- MoPt2Cu (Pmmm): DFT-HSE06 minimum optical phonon frequency ω_min at the Γ point (imaginary modes negative) 98.15 cm-1
- ordered Ge0.75Sn0.25Te (I-42m): DFT-PBEsol minimum optical phonon frequency ω_min at the Γ point (imaginary modes negative) -80.28 cm-1
- GaAl2N3 (P4/nmm), under 10 GPa pressure: DFT-PBEsol minimum optical phonon frequency ω_min at the Γ point (imaginary modes negative) 154.6 cm-1, orientation-averaged phonon thermal conductivity at 300 K 29.81 W m⁻¹ K⁻¹, phonon thermal conductivity κph in the plane normal to c at 300 K 34.00 W m⁻¹ K⁻¹, phonon thermal conductivity along the c-axis at 300 K 21.43 W m⁻¹ K⁻¹, average κL at 300 K (isotopically pure) 30.02 W m⁻¹ K⁻¹
- TiIr2Zn (P4/mmm): DFT-PBEsol minimum optical phonon frequency ω_min at the Γ point (imaginary modes negative) 129.1 cm-1, phonon-limited basal-plane resistivity at 300 K 11.04 μΩ-cm, c-axis electron-phonon resistivity at 300 K 7.379 μΩ-cm, electron-phonon coupling strength λ 0.082, 300 K electron mean free path 38.02 nm
- CsAgC2 (P4/mmm): optB88-vdW minimum optical phonon frequency ω_min at the Γ point (imaginary modes negative) 33.37 cm-1
- BaAg2MoS4 (I222): DFT-PBEsol (remark: not the ground state) minimum optical phonon frequency ω_min at the Γ point (imaginary modes negative) -54.96 cm-1
- Sn2SSeTe2 (P3m1), -2% biaxial strain in the (0001) plane: rVV10 minimum optical phonon frequency ω_min at the Γ point (imaginary modes negative) 23.81 cm-1
- Sr4Au4As3P (Imm2): DFT-PBEsol minimum optical phonon frequency ω_min at the Γ point (imaginary modes negative) 17.93 cm-1
- W2RuPt (Pmmm): DFT-PBEsol minimum optical phonon frequency ω_min at the Γ point (imaginary modes negative) 103.9 cm-1, electron-phonon coupling strength λ 0.401, 300 K electron mean free path 8.866 nm
- Ga4Te3Se (Pm): PET-OMat-S+D3(BJ) (machine-learned potential) minimum optical phonon frequency ω_min at the Γ point (imaginary modes negative) 42.65 cm-1
- ordered ZnS0.5Se0.5 (I-42d), biaxially strained by -1% in the (110) plane: MACE-MPA-0 (machine-learned potential) minimum optical phonon frequency ω_min at the Γ point (imaginary modes negative) 73.61 cm-1
- ZrMo3C2N2 (Pmmm): PET-OMAD-S (machine-learned potential) minimum optical phonon frequency ω_min at the Γ point (imaginary modes negative) -226.6 cm-1
- RbGaPH (P3m1): DFT-PBEsol minimum optical phonon frequency ω_min at the Γ point (imaginary modes negative) 84.01 cm-1, direction-averaged optical dielectric constant 6.783, long-wavelength index of refraction (isotropic average) 2.604
- Fr2TlGaCl6 (Fm-3m), on the lattice of Fr2TlInCl6: PBEsol+SOC minimum optical phonon frequency ω_min at the Γ point (imaginary modes negative) 20.93 cm-1
- InGaAsSb (Pmm2), [100] axis strained uniaxially by -3%: MACE-MPA-0+D3(BJ) (machine-learned potential) minimum optical phonon frequency ω_min at the Γ point (imaginary modes negative) 32.75 cm-1
- BaCaSn (P4/nmm): PET-OMat-S (machine-learned potential) minimum optical phonon frequency ω_min at the Γ point (imaginary modes negative) 54.07 cm-1
- Cd2Sn2BiAs3 (C2): DFT-PBEsol minimum optical phonon frequency ω_min at the Γ point (imaginary modes negative) 31.40 cm-1
- ordered Ba0.5Ca0.5F (R-3m), [11-20] axis strained uniaxially by +0.8%: SevenNet-l3i5+D3(BJ) (machine-learned potential) minimum optical phonon frequency ω_min at the Γ point (imaginary modes negative) 89.26 cm-1
- Nb4Rh4Ga2BiSb (I-4): DFT-HSE06 minimum optical phonon frequency ω_min at the Γ point (imaginary modes negative) 97.44 cm-1
- EuP2O4I (P4/mmm): DFT-HSE06 minimum optical phonon frequency ω_min at the Γ point (imaginary modes negative) -520.8 cm-1
- MgScRhSn (F-43m): DFT-HSE06 minimum optical phonon frequency ω_min at the Γ point (imaginary modes negative) 37.56 cm-1
- delafossite AgInO2, [11-20] axis strained uniaxially by -1%: DFT-HSE06 minimum optical phonon frequency ω_min at the Γ point (imaginary modes negative) 81.21 cm-1
- CaGeO3 perovskite (Pnma): DFT-r2SCAN minimum optical phonon frequency ω_min at the Γ point (imaginary modes negative) 149.8 cm-1, direction-averaged optical dielectric constant 4.076, long-wavelength index of refraction (isotropic average) 2.019
- Na2PbGeCl6 (R3): DFT-r2SCAN minimum optical phonon frequency ω_min at the Γ point (imaginary modes negative) 48.12 cm-1
- CaCo2SiSn (I4mm): MACE-MPA-0 (machine-learned potential) minimum optical phonon frequency ω_min at the Γ point (imaginary modes negative) 127.2 cm-1
- BaCrF6 (R-3m), biaxially strained by -0.5% in the (0001) plane: DFT-r2SCAN (remark: doubtful: the run may have ended in a false, metastable or unconverged electronic or spin state) minimum optical phonon frequency ω_min at the Γ point (imaginary modes negative) -643.0 cm-1
- TiRh3 (Pm-3m), [001] axis strained uniaxially by +3%: DFT-r2SCAN minimum optical phonon frequency ω_min at the Γ point (imaginary modes negative) 155.5 cm-1
- VFe4AlSi2 (R-3m), biaxially strained by -1.5% in the (10-10) plane: DFT-HSE06 minimum optical phonon frequency ω_min at the Γ point (imaginary modes negative) 230.4 cm-1
- LaPdCuZn (R3m), biaxially strained by -1.2% in the (11-20) plane: DFT-PBEsol minimum optical phonon frequency ω_min at the Γ point (imaginary modes negative) 86.45 cm-1
- LaIrAsO (P4/nmm): DFT-PBEsol minimum optical phonon frequency ω_min at the Γ point (imaginary modes negative) 62.82 cm-1, phonon-limited basal-plane resistivity at 300 K 40.36 μΩ-cm, c-axis electron-phonon resistivity at 300 K 754.8 μΩ-cm, electron-phonon coupling strength λ 0.471, 300 K electron mean free path 4.275 nm
- Ti3S2Se4 (P3m1), biaxially strained by +1% in the (0001) plane: rVV10 minimum optical phonon frequency ω_min at the Γ point (imaginary modes negative) 25.09 cm-1
- Nb3HfCN3 (P4mm): DFT-PBEsol minimum optical phonon frequency ω_min at the Γ point (imaginary modes negative) 95.59 cm-1